At the DFT-PBEsol level, Na3MnF6 [P21/c] shows an energy width W of the d bands nearest the Fermi level of 1.31 eV, a maximum hopping amplitude t_max of the frontier d bands of 0.020 eV and a spread in frontier d-orbital energies ε_d of 1.23 eV. At the DFT-PBEsol level, beta-TcCl₃ shows an energy width W of the d bands nearest the Fermi level of 4.77 eV, a maximum hopping amplitude t_max of the frontier d bands of 1.421 eV and a spread in frontier d-orbital energies ε_d of 2.31 eV. At the DFT-r2SCAN level, AgSeO3 [Pnma] (bands: r2scan) shows an energy width W of the d bands nearest the Fermi level of 0.56 eV, a maximum hopping amplitude t_max of the frontier d bands of 0.024 eV, an effective lattice dimensionality set by the strong intersite hopping amplitudes of 3 and a spread in frontier d-orbital energies ε_d of 0.00 eV. At the DFT-r2SCAN level, Cs2CoF6 [Fm-3m] (bands: r2scan) shows an energy width W of the d bands nearest the Fermi level of 3.07 eV, a maximum hopping amplitude t_max of the frontier d bands of 0.019 eV and a spread in frontier d-orbital energies ε_d of 2.90 eV. At the DFT-r2SCAN level, Cl2 H1 Ti1 [C2/m] (bands: r2scan) shows an energy width W of the d bands nearest the Fermi level of 4.29 eV, a maximum hopping amplitude t_max of the frontier d bands of 1.328 eV and a spread in frontier d-orbital energies ε_d of 1.99 eV. At the DFT-r2SCAN level, tolbachite (CuCl2) [C2/m] (bands: r2scan) shows an energy width W of the d bands nearest the Fermi level of 0.88 eV, a maximum hopping amplitude t_max of the frontier d bands of 0.111 eV and a spread in frontier d-orbital energies ε_d of 0.00 eV. According to DFT-PBEsol, Li1 O3 Ru1 [R3̄] has an energy width W of the d bands nearest the Fermi level of 1.76 eV, a maximum hopping amplitude t_max of the frontier d bands of 0.315 eV and a spread in frontier d-orbital energies ε_d of 0.06 eV. At the DFT-r2SCAN level, Rb2CrF5 [P4/mmm] (bands: r2scan) shows an energy width W of the d bands nearest the Fermi level of 0.55 eV, a maximum hopping amplitude t_max of the frontier d bands of 0.133 eV and a spread in frontier d-orbital energies ε_d of 0.13 eV.